[PET-MAD-S 1.6 (machine-learned potential)] Sc₄P₃S in Cmmm: formation energy from the elements = -1.85 eV/atom
[HSE] orthorhombic GdMnO₃(100) surface, 11.1 Å film (remark: not the ground state): maximum spin magnetic moment on a single atom = 6.946 μB
[HSE] MAX-phase Ti₂AlN, niobium-on-titanium substitution, 1 in 16: substitution energy E_sub = 0.78 eV
[rev-vdW-DF2] InSiTe₃ in P3̄1m, tungsten-on-indium substitution, 1 in 6 (remark: doubtful: the moment doesn't fit the electron count, so bands are partly filled on this k-mesh): net spin magnetic moment per cell = 2.739 μB, maximum spin magnetic moment on a single atom = 1.547 μB
[HSE06+D3] ScTaS₄ in P2/m, 2D sheet, 3 layers: ionisation energy = 6.63 eV
[r2SCAN+D3(BJ)] KLaS₂ in R3̄m: formation energy from the elements = -2.28 eV/atom
[MEAM (force field)] Co3NiAl3 in R3m (remark: doubtful: it relaxed to a cell whose proportions differ from the given one's by over 8%): lowest zone-centre optic mode frequency (negative when imaginary) = 81.74 cm-1
[r²SCAN] CaCu2Al2 in P4/nmm: DOS near EF (about ±0.4 eV) = 0.437 states/eV per atom
[r²SCAN] WMo₂Se₄Te₂ in Cm, 2D sheet, 1 layer (remark: doubtful): ionisation energy = 5.58 eV
[DFT-LDA] Ti₂GeO₆ in C2/c, iron-on-germanium substitution, 1 in 4: net spin magnetic moment per cell = 4 μB, maximum spin magnetic moment on a single atom = 3.033 μB
[HSE] Hf₂Pd₃In(101̄0) surface in P3̄m1, 4.0 Å film: computed bandgap = 0.00 eV
[DFT-LDA] Ga₂AlAsSb₂ in Pm, tin-on-gallium substitution (site 3 of 4), 1 in 8 (remark: doubtful: it includes the strain energy of another functional's geometry): substitution energy E_sub = 0.82 eV